Simulation summary

Formula	Case	Functional	Result
gaseous CuEt	name: ethylcopper	ωB97M-V//ωB97X-D3(BJ)	C 2p AO contribution to the ionized MO (vertical ionization) 42 %; Cu 4s AO contribution to the ionized MO (vertical ionization) 30 %; Cu 3d AO contribution to the ionized MO (vertical ionization) 18 %; H 1s AO contribution to the ionized MO (vertical ionization) 6 %; root-mean-square radius of the orbital emptied on vertical ionisation 1.7 Å
gaseous SiMe3(OPh)	name: trimethyl(phenoxy)silane	ωB97M-V//ωB97X-D3(BJ)	C 2p AO contribution to the ionized MO (vertical ionization) 83 %; O 2p AO contribution to the ionized MO (vertical ionization) 14 %; root-mean-square radius of the orbital emptied on vertical ionisation 1.9 Å
gaseous Rh(MeCp)2	name: bis(methylcyclopentadienyl)rhodium	ωB97M-V//ωB97X-D3(BJ)	C 2p AO contribution to the ionized MO (vertical ionization) 53 %; Rh 4d AO contribution to the ionized MO (vertical ionization) 46 %; root-mean-square radius of the orbital emptied on vertical ionisation 2.0 Å
gaseous SiH3(nPr)	name: propylsilane	ωB97M-V//ωB97X-D3(BJ)	C 2p AO contribution to the ionized MO (vertical ionization) 61 %; H 1s AO contribution to the ionized MO (vertical ionization) 18 %; Si 3p AO contribution to the ionized MO (vertical ionization) 18 %; root-mean-square radius of the orbital emptied on vertical ionisation 1.9 Å
gaseous GePhCl3	name: trichloro(phenyl)germane	ωB97M-V//ωB97X-D3(BJ)	C 2p AO contribution to the ionized MO (vertical ionization) 98 %; root-mean-square radius of the orbital emptied on vertical ionisation 1.8 Å
gaseous AlMe3(NMe3)	name: trimethyl(trimethylamine)aluminium	ωB97M-V//ωB97X-D3(BJ)	C 2p AO contribution to the ionized MO (vertical ionization) 77 %; Al 3p AO contribution to the ionized MO (vertical ionization) 9 %; H 1s AO contribution to the ionized MO (vertical ionization) 6 %; C 2s AO contribution to the ionized MO (vertical ionization) 6 %; root-mean-square radius of the orbital emptied on vertical ionisation 1.9 Å
gaseous ZnHMe	name: hydrido(methyl)zinc	ωB97M-V//ωB97X-D3(BJ)	C 2p AO contribution to the ionized MO (vertical ionization) 57 %; H 1s AO contribution to the ionized MO (vertical ionization) 35 %; fraction of the vertically ionized orbital outside the occupied free-atom shells 5 %; root-mean-square radius of the orbital emptied on vertical ionisation 1.8 Å
gaseous 1-C4F8	name: octafluoro-1-butene	ωB97M-V//ωB97X-D3(BJ)	C 2p AO contribution to the ionized MO (vertical ionization) 60 %; F 2p AO contribution to the ionized MO (vertical ionization) 33 %; fraction of the vertically ionized orbital outside the occupied free-atom shells 7 %; root-mean-square radius of the orbital emptied on vertical ionisation 1.5 Å
gaseous GaMe2(OSiH3)	name: dimethyl(siloxo)gallium	ωB97M-V//ωB97X-D3(BJ)	C 2p AO contribution to the ionized MO (vertical ionization) 54 %; O 2p AO contribution to the ionized MO (vertical ionization) 24 %; H 1s AO contribution to the ionized MO (vertical ionization) 10 %; Ga 4p AO contribution to the ionized MO (vertical ionization) 5 %; root-mean-square radius of the orbital emptied on vertical ionisation 2.2 Å
gaseous B(allyl)Cl2	name: (allyl)dichloroborane	ωB97M-V//ωB97X-D3(BJ)	C 2p AO contribution to the ionized MO (vertical ionization) 88 %; root-mean-square radius of the orbital emptied on vertical ionisation 1.6 Å
gaseous c-C4H7F	name: fluorocyclobutane	ωB97M-V//ωB97X-D3(BJ)	C 2p AO contribution to the ionized MO (vertical ionization) 58 %; H 1s AO contribution to the ionized MO (vertical ionization) 21 %; F 2p AO contribution to the ionized MO (vertical ionization) 17 %; root-mean-square radius of the orbital emptied on vertical ionisation 1.7 Å
gaseous Ga(CH2tBu)Cl2	name: dichloro(neopentyl)gallium	ωB97M-V//ωB97X-D3(BJ)	C 2p AO contribution to the ionized MO (vertical ionization) 53 %; Cl 3p AO contribution to the ionized MO (vertical ionization) 32 %; H 1s AO contribution to the ionized MO (vertical ionization) 5 %; root-mean-square radius of the orbital emptied on vertical ionisation 2.4 Å
gaseous Pt(MeCp)Me2	name: dimethyl(methylcyclopentadienyl)platinum	ωB97M-V//ωB97X-D3(BJ)	C 2p AO contribution to the ionized MO (vertical ionization) 54 %; Pt 5d AO contribution to the ionized MO (vertical ionization) 39 %; H 1s AO contribution to the ionized MO (vertical ionization) 5 %; root-mean-square radius of the orbital emptied on vertical ionisation 1.9 Å
gaseous GeH2Et2	name: diethylgermane	ωB97M-V//ωB97X-D3(BJ)	C 2p AO contribution to the ionized MO (vertical ionization) 61 %; Ge 4p AO contribution to the ionized MO (vertical ionization) 19 %; H 1s AO contribution to the ionized MO (vertical ionization) 16 %; root-mean-square radius of the orbital emptied on vertical ionisation 2.0 Å
gaseous In(acac)	name: (acetylacetonato)indium	ωB97M-V//ωB97X-D3(BJ)	C 2p AO contribution to the ionized MO (vertical ionization) 61 %; O 2p AO contribution to the ionized MO (vertical ionization) 33 %; root-mean-square radius of the orbital emptied on vertical ionisation 1.7 Å
gaseous ZnEt(iPr)	name: ethyl(isopropyl)zinc	ωB97M-V//ωB97X-D3(BJ)	C 2p AO contribution to the ionized MO (vertical ionization) 76 %; H 1s AO contribution to the ionized MO (vertical ionization) 14 %; C 2s AO contribution to the ionized MO (vertical ionization) 5 %; fraction of the vertically ionized orbital outside the occupied free-atom shells 4 %; root-mean-square radius of the orbital emptied on vertical ionisation 2.3 Å